Task: estimate the HSE06-D3(BJ)//r²SCAN+rVV10 result for the reaction O-H* + O-Sn(OMe)3* → (O)2Sn(OMe)2* + MeOH (later ligand exchange; following O-H* + Sn(OMe)4 → O-Sn(OMe)3* + MeOH; the grafted Sn is bonded to one O and one OH of the surface) on a-SiO$_2$ (4.1 OH/nm²) (periodic cell with a 1.45 nm² cross section) (remark: one patch of a glass that a learned potential made).
Answer: calculated thin-slab band gap including surface states before the reaction 5.63 eV, E$_{HOMO}$ (slab, vs. vacuum, before reaction) -7.70 eV, slab LUMO energy relative to vacuum before the reaction step -2.07 eV, calculated gap between the highest occupied and lowest unoccupied levels of the thin slab at the transition state (surface states included) 5.51 eV, calculated HOMO–LUMO gap of the thin slab after reaction (including surface states, any gaseous by-product removed) 5.69 eV and position of the slab's highest filled level on the vacuum scale following the reaction and release of any volatile product -8.13 eV

Task: estimate the HSE06-D3(BJ)//r²SCAN+rVV10 result for a neutral Ga atom on Si's site in H/Si(110) (periodic cell with a 1.25 nm² cross section) (remark: its k-points omit Γ, so the gap may be too wide).
Answer: calculated gap of the thin slab with its surface states (with Ga in the top atomic layer, without that site's H) 1.86 eV, highest occupied level of the slab (with Ga in the top atomic layer, without that site's H, relative to vacuum) -5.16 eV and lowest unoccupied level of the slab (with Ga in the top atomic layer, without that site's H, relative to vacuum) -3.30 eV

Task: estimate the r²SCAN+rVV10 result for the etch step (*N)SiF3 + H2O(g) → *NH + SiF3(OH)(g) (H2O breaking the last Si-N back bond; once the site has reacted with 2 HF; the site also has a dative bond to *NH2) on β-Si$_3$N$_4$(10$\bar{1}$0) with NH$_2$ and NH coverages of 4.5 and 4.5 nm⁻² (periodic slab with a lateral area of 1.32 nm²).
Answer: calculated band gap of the thin slab before the reaction step, including surface states 4.09 eV, calculated gap between the highest occupied and lowest unoccupied levels of the thin slab at the TS, including surface states 3.95 eV and calculated HOMO–LUMO gap of the thin slab after the step (including surface states, any gaseous product removed) 4.04 eV

Q: What does HSE06-D3(BJ)//r²SCAN+rVV10 give for the etch step (*Si)3SiBr + H2O(g) + H2O(g) → (*Si)3Si(OH) + HBr(g) + H2O(g) (H2O replacing Br, with a second H2O as the proton's relay) on Si(111), with one Br on each top Si atom (1.15 nm² cell) (remark: its k-points omit Γ, so the gap may be too wide)?
A: The calculated band gap of the thin slab before the reaction step, including surface states is 1.71 eV, the HOMO level of the slab before the etch step (E$_{vac}$ = 0) is -6.01 eV, the lowest unoccupied level of the slab relative to the vacuum level before reaction is -4.29 eV, the calculated HOMO–LUMO gap of the thin slab after the step (including surface states, any gaseous product removed) is 1.73 eV, the highest occupied orbital energy ε$_{HOMO}$ of the slab relative to E$_{vac}$ (post-step, any volatile product removed) is -5.97 eV and the lowest unoccupied orbital energy ε$_{LUMO}$ of the slab relative to E$_{vac}$ (post-step, any volatile product removed) is -4.24 eV.